Calculated properties

| formula | system | functional | remark | shortest N(adsorbate)-Co(surface) bond length [Å] | largest change in C–N bond distance upon adsorption [Å] |
|---|---|---|---|---|---|
| HNMe2 adsorbed on Co(0001), with a full layer of H in fcc hollows | 1.19 intact molecules per nm² | r2SCAN+rVV10 | at best metastable, as a reacted form is lower in r2SCAN+rVV10 | 2.43 | 0.011 |